| Crystal | Space group | System | expt. | Method | Remark | Result |
|---|---|---|---|---|---|---|
| Ni2B | I4/mcm | (101) surface, 6.5 Å film | - | PBE | - | work function 4.85 eV |
| AlN | Fm-3m | (110) surface, 15.7 Å film | - | PBEsol | - | mean distance to the nearest neighbour 1.980 Å; distance between the film's outermost nuclei 14.22 Å; shortest distance between two atoms 1.927 Å |
| wurtzite cadmium sulfide | - | As replacing S, 12.5% As doping, -0.8% biaxial strain in the (0001) plane | undoped CdS (P63mc): band gap 2.4 eV (295 K) | r2SCAN | - | computed widest gap near the Fermi level 0.977 eV; computed gap between filled and empty levels 0.000 eV |
| 15R-zinc sulfide | - | Se replacing S (site 4 of 5), 1 out of 20 | - | r2SCAN | - | lattice constant a 3.819 Å; lattice constant c 46.85 Å; mean distance from the doped site to its 4 nearest neighbours 2.418 Å; change in volume per atom 0.771 % |
| monoclinic SnGeSi4O12 | C2, No. 5 | - | - | PBE | - | mean distance from Sn to its 4 nearest neighbours 1.941 Å |
| orthorhombic NbTaNaKO6 | Pmmm, No. 47 | - | - | LDA | - | formation energy -3.03 eV/atom |
| orthorhombic lead selenide | Cmcm, No. 63 | ultrathin sheet, layer number N = 1 | - | PBEsol | doubtful: it includes the strain energy of another functional's geometry | formation energy -0.42 eV/atom |
| Al5P4As | R3m | neutral P vacancy (site 1 of 4), 30-atom cell, from the pure elements | - | PBEsol+D3 | doubtful: it includes the strain energy of another functional's geometry | formation energy 4.23 eV |
| rhombohedral GeSb2Se4 | R3m, No. 160 | ultrathin sheet, layer number N = 1 | - | LDA | doubtful | ionization potential 4.89 eV |
| orthorhombic Ti3W3ZrHfSi8 | Pmm2, No. 25 | - | - | PBE | - | density 7.852 g/cm³; mean distance to the nearest neighbour 2.624 Å; lattice constant a 3.136 Å; lattice constant b 8.075 Å; lattice constant c 9.934 Å; mean distance from Zr to its 12 nearest neighbours 2.927 Å |
| orthorhombic copper(I) sulfate | Fddd, No. 70 | neutral O vacancy, 28-atom supercell, referenced to the pure elements | - | r2SCAN+rVV10 | - | formation energy 2.88 eV |
| CoNiSi2 | P21 | (001) surface, 13.3 Å film | - | r2SCAN | doubtful: it includes the strain energy of another functional's geometry | surface energy 1.36 J/m2 |